According to r2SCAN, Ga4Al3NP6 in R3m has a lowest Γ-point phonon frequency excluding acoustic modes (imaginary reported as negative) of 47.10 cm⁻¹.

According to PBEsol, TiNiGe in Pnma ([010] axis strained uniaxially by -1%) has a lowest Γ-point phonon frequency excluding acoustic modes (imaginary reported as negative) of 114.0 cm⁻¹.

At the optB88-vdW level, PtTlF6 in C2/m shows a lowest Γ-point phonon frequency excluding acoustic modes (imaginary reported as negative) of -70.57 cm⁻¹.

According to PBEsol, Pb3Sn2SeTe4 in R-3m has a lowest Γ-point phonon frequency excluding acoustic modes (imaginary reported as negative) of 33.26 cm⁻¹.

According to r2SCAN, BaSrCa2O2Te2 in P3m1 (+3.6% biaxial strain in the (0001) plane, other dimensions held) has a lowest Γ-point phonon frequency excluding acoustic modes (imaginary reported as negative) of 21.83 cm⁻¹, an average electronic part of the relative permittivity of 4.122, a mean long-wavelength refractive index of 2.030 and an optical anisotropy Δn (ne − no) of -0.017.

According to r2SCAN, Nb5Fe in P4/mmm (+1.6% biaxial (001) strain at constant perpendicular cell length) has a lowest Γ-point phonon frequency excluding acoustic modes (imaginary reported as negative) of 61.35 cm⁻¹.

At the r2SCAN level, BaTa2O6 in P-31m shows a lowest Γ-point phonon frequency excluding acoustic modes (imaginary reported as negative) of 26.68 cm⁻¹, an orientation-averaged phonon thermal conductivity at 300 K of 3.833 W/(m·K), a lattice thermal conductivity κ⊥ (normal to c) at 300 K of 4.675 W/(m·K), a c-axis phonon thermal conductivity κph at T = 300 K of 2.148 W/(m·K) and a mean phonon thermal conductivity κph at 300 K, excluding phonon-isotope scattering of 3.837 W/(m·K).

According to HSE06, TiAl3-type Pd3In ([110] axis strained uniaxially by +2.25%) has a lowest Γ-point phonon frequency excluding acoustic modes (imaginary reported as negative) of 132.5 cm⁻¹.

At the PBEsol level, ordered In0.8Ga0.2Sb in Imm2 ((001) in-plane biaxial strain of +2.4%) shows a lowest Γ-point phonon frequency excluding acoustic modes (imaginary reported as negative) of 36.75 cm⁻¹.

At the HSE06 level, Mn2Ge in P63/mmc (+4.5% shear strain between [0001] and [11-20]) (remark: doubtful) shows a lowest Γ-point phonon frequency excluding acoustic modes (imaginary reported as negative) of 74.02 cm⁻¹.

At the r2SCAN level, AgPb2Br5 in C2/c shows a lowest Γ-point phonon frequency excluding acoustic modes (imaginary reported as negative) of 18.61 cm⁻¹, an average electronic part of the relative permittivity of 5.454 and a mean long-wavelength refractive index of 2.335.

At the r2SCAN level, PdPtIn2 in Fm-3m shows a lowest Γ-point phonon frequency excluding acoustic modes (imaginary reported as negative) of 79.79 cm⁻¹.

According to HSE06, TiCu3Ga4 in P4/mmm has a lowest Γ-point phonon frequency excluding acoustic modes (imaginary reported as negative) of 76.99 cm⁻¹.

According to PBEsol, AgCuTl2S4 in I-42m (+3.6% biaxial (001) strain at constant perpendicular cell length) has a lowest Γ-point phonon frequency excluding acoustic modes (imaginary reported as negative) of 48.27 cm⁻¹.

At the r2SCAN level, ordered Cd0.75Zn0.25S in R3m shows a lowest Γ-point phonon frequency excluding acoustic modes (imaginary reported as negative) of 33.83 cm⁻¹, an average electronic part of the relative permittivity of 5.510 and a mean long-wavelength refractive index of 2.347.

According to HSE06, Heusler Co2MnGa ([110] axis strained uniaxially by +1.6%) (remark: doubtful) has a lowest Γ-point phonon frequency excluding acoustic modes (imaginary reported as negative) of 169.1 cm⁻¹.